DFT results

We ran vdW-DF-cx on Nb2AlC MAX phase (space group P63/mmc) and found that its density of states within about 0.4 eV of the Fermi energy is 0.372 states/eV per atom.

We ran SCAN+rVV10 on F at the O position (3-fold site) in SrCu2O3 (space group Cmmm) (1-in-18 replacement) and found that its density of states within about 0.4 eV of the Fermi energy is 0.306 states/eV per atom.

We ran PBEsol+U on NiV2O6 (space group Amm2) and found that its maximum local spin moment is 1.711 Bohr magnetons.

When CaMgAu2 (space group P4/mmm) is calculated with PET-OMAD-S (machine-learned potential), the volume is 20.0 A^3/atom.

When Cd at the Si position (12-fold site) in C49 TiSi2 (space group Cmcm) (1-in-20 replacement) is calculated with r²SCAN, the cell parameter a is 3.551 Å, the b lattice parameter is 13.58 Å, the c is 3.603 Å, the mean dopant–neighbour distance over the 12 closest atoms is 2.821 Å and the change in cell volume per atom is 2.043 %.

When PdNb2Te5Se (space group Cm) is calculated with r²SCAN, the density of states within about 0.4 eV of the Fermi energy is 0.269 states/eV per atom.

We ran AM05 on a neutral Se vacancy defect (site 2 of 2) in Zn6S2Se3Te (space group P-4m2) (24-atom cell, μ_i = μ_i(pure element)) (remark: doubtful: it includes the strain energy of another functional's geometry) and found that its formation enthalpy is 3.56 eV.

When a neutral He interstitial in Ba8Bi5Se (space group I-4) (28-atom cell) is calculated with r²SCAN, the max. displacement of host atoms is 0.057 Å.

When ZrNi2Si2 (space group I4/mmm) is calculated with GGA-PBEsol, the density of states within about 0.2 eV of the Fermi energy is 0.594 states/eV per atom.

We ran HSE on P at the O position in Cs2RbOCl (space group Cmcm) (1-in-6 replacement) and found that its computed max. energy gap near E_F is 1.429 eV, its computed electronic gap between occupied and empty levels is 1.429 eV, its net spin magnetic moment per cell is 1 Bohr magnetons and its maximum local spin moment is 0.652 Bohr magnetons.

We ran OFR2 on a neutral Pd vacancy defect in Sc4PdNi2Cu (space group R-3m) (32-site supercell) and found that its density of states within about 0.4 eV of the Fermi energy is 0.725 states/eV per atom.

When KNa2YCl6 (space group R3) is calculated with HSEsol, the computed VBM–CBM gap is 6.69 eV.

We ran r²SCAN on Cl at the Se position (site 1 of 2) in 4Hb-TaSe2 (1-in-24 replacement) (remark: doubtful: it includes the strain energy of another functional's geometry) and found that its substitution energy E_sub is -0.65 eV.

When the (100) surface of AgCd2GaS4 (space group I-42m) (5.7 Å film) is calculated with HSE12, the computed smallest valence-to-conduction band gap at the same k-point is 2.884 eV. Experimentally, bulk AgCd2GaS4 (orthorhombic, Pmn21) has an optical gap of 2.15 eV (300 K).

When K8CaSe9 (space group P1) (close pair) is calculated with GGA-PBEsol, the computed electronic gap between occupied and empty levels is 0.000 eV.

When Ge at the N position in Ag3NO3Se (space group R3c) (1-in-4 replacement) is calculated with HSE, the computed max. energy gap near E_F is 1.042 eV and the computed electronic gap between occupied and empty levels is 0.000 eV.

When a neutral Ag vacancy defect in Pd2AgZn (space group P4/mmm) (32-atom cell, μ_i = μ_i(pure element)) is calculated with GGA-PBEsol, the formation enthalpy is 1.61 eV.

When a sheet of At (space group Cmce) (3 layers) is calculated with PBEsol+D3(BJ), the ionization potential (IP) is 5.74 eV.

When Cs2ThI6 (space group P-3m1) is calculated with HISS, the computed smallest valence-to-conduction band gap at the same k-point is 4.348 eV.

We ran PBEsol+SOC on CsKNaUCl6 (space group F-43m) and found that its maximum local spin moment is 2.470 Bohr magnetons and its maximum on-site orbital magnetic moment (absolute value) is 4.368 Bohr magnetons.

We ran GGA-PBEsol on a neutral Ag vacancy defect in La5Ag2Zn (space group I4/mcm) (32-atom cell, μ_i = μ_i(pure element)) and found that its formation enthalpy is 1.15 eV.

When Mn at the Sn position in chalcopyrite-type ZnSnSb2 (dopant: Mn, 25%) is calculated with optB86b-vdW+U (remark: doubtful: the moment doesn't fit the electron count, so bands are partly filled on this k-mesh), the net spin magnetic moment per cell is 3.833 Bohr magnetons and the maximum local spin moment is 4.355 Bohr magnetons.

When a neutral F vacancy defect in cubic perovskite KVF3 (40-site supercell) is calculated with GGA-PBEsol (remark: not the ground state), the net spin magnetic moment per cell is 24.93 Bohr magnetons and the maximum local spin moment is 2.231 Bohr magnetons.

We ran GGA-PBEsol on Co2Pt2Ni5 (space group C2/m) (remark: without LO-TO splitting) and found that its maximum zone-center phonon frequency (no LO-TO splitting) is 263 cm^-1.

When a (110) slab of Y2PtAl (space group P4/mmm) (thickness t = 12.5 Å) is calculated with r2SCAN+D3(BJ)+SOC, the density of states within about 0.2 eV of the Fermi energy is 0.587 states/eV per atom.

We ran BEEF-vdW on a sheet of VTe5 (space group Cmcm) (2 layers) and found that its density of states within about 0.2 eV of the Fermi energy is 0.165 states/eV per atom and its maximum local spin moment is 1.237 Bohr magnetons.

When C at the P position in V5P3 (space group P63/mcm) (1-in-12 replacement) is calculated with r²SCAN, the density of states within about 0.4 eV of the Fermi energy is 0.794 states/eV per atom.

We ran GGA-PBEsol on neutral Ge on the Sc site (next to 2 As, 1 Ge and 3 Te) in Sc6GeAs2Te3 (space group P-1) (36-atom cell, μ_i = μ_i(pure element)) and found that its formation enthalpy is 2.66 eV.

When Au at the Pt position in cubic Pt3Al (1-in-24 replacement) is calculated with HSE, the density of states within about 0.4 eV of the Fermi energy is 0.472 states/eV per atom.

We ran r²SCAN on a neutral Ga vacancy defect (site 4 of 6) in Ga6Al2N3As5 (space group P1) (32-atom cell, μ_i = μ_i(pure element)) (remark: doubtful) and found that its formation enthalpy is 2.06 eV.

We ran vdW-DF-cx on a (11-20) slab of AlNbC2 (space group R-3m) (thickness t = 9.3 Å) and found that its density of states within about 0.2 eV of the Fermi energy is 0.280 states/eV per atom.

We ran r²SCAN on a neutral N vacancy (site 5 of 7) in Sc4InAl2N7 (space group Cm) (42-atom cell) and found that its average outward relaxation of the first-neighbor shell around the defect is 0.052 Å and its max. displacement of host atoms is 0.208 Å.